According to r²SCAN+rVV10, monoclinic Cs2 S1 Se2 Sn2 [C2/m] has a hole effective mass at 2° from the a axis of 0.30 mₑ, a b-axis hole effective mass of 0.39 mₑ and an effective mass of holes at 2° to the ab-plane normal of 1.1 mₑ.

At the r²SCAN level, tetragonal Ac2 Ge1 Mg1 O6 [P4/mmm] shows a valence-band hole effective mass within the ab plane of 0.80 mₑ and an effective hole mass along the crystallographic c axis of 3.2 mₑ.

According to r²SCAN, monoclinic Ca1 F8 La2 [C2/m] has a hole effective mass m_h* at 9° from the (100) normal of 2.8 mₑ, a b-axis hole effective mass of 7.2 mₑ and a hole mass 9° off the c-axis of 12 mₑ.

According to r²SCAN+rVV10, orthorhombic Cd2 Cl5 Rb1 [Cmcm] has an effective hole mass along the crystallographic c axis of 0.51 mₑ, a b-axis hole effective mass of 7.8 mₑ and an effective mass of holes in the a direction of 36 mₑ.

At the r²SCAN+U level, monoclinic Mg1 Mn1 O6 Si2 [C2/c] shows a hole effective mass at 4° from the a axis of 10 mₑ, a b-axis hole effective mass of 14 mₑ and an effective mass of holes at 4° to the ab-plane normal of 24 mₑ.

According to r²SCAN+rVV10, orthorhombic Cl3 Cs2 I1 Pt1 [Amm2] has an effective mass of holes in the a direction of 1.8 mₑ, an effective hole mass along the crystallographic c axis of 20 mₑ and a b-axis hole effective mass of 37 mₑ.

At the r²SCAN level, Na2Si2O5 [Pbcn] shows an effective hole mass along the crystallographic c axis of 5.5 mₑ, a b-axis hole effective mass of 9.0 mₑ and an effective mass of holes in the a direction of 9.8 mₑ.

At the r²SCAN+U+rVV10 level, rhombohedral Br3 Cr1 Hg1 [R-3] shows a valence-band hole effective mass within the ab plane of 0.44 mₑ and an effective hole mass along the crystallographic c axis of 7.6 mₑ.

According to r²SCAN+rVV10, monoclinic K3 S3 Si1 [C2/m] has an effective mass of holes at 15° to the ab-plane normal of 0.87 mₑ, a b-axis hole effective mass of 2.3 mₑ and a hole effective mass at 15° from the a axis of 14 mₑ.

At the r²SCAN+rVV10 level, Ba2CrS4 [Pnma] shows a b-axis hole effective mass of 0.94 mₑ, an effective hole mass along the crystallographic c axis of 1.4 mₑ and an effective mass of holes in the a direction of 2.4 mₑ.

At the r²SCAN+rVV10 level, triclinic C15H10Br4N2 [P-1] shows an effective mass of holes in a direction inclined at 3° to [1−11] of 1.6 mₑ and an effective mass of holes in a direction inclined at 24° to [11−1] of 5.5 mₑ.

According to r²SCAN+rVV10, triclinic C5H12MgN2O9 [P-1] has an effective mass of holes in the a direction of 2.4 mₑ and an effective mass of holes at 3° to the ac-plane normal of 33 mₑ.